| Formula | Symmetry | Theory | Remark | Formation energy per atom [eV atom⁻¹] |
|---|---|---|---|---|
| Cu₆RuPdN₂ | P4/mmm | DFT (PBEsol) | doubtful: it includes the strain energy of another functional's geometry | 0.33 |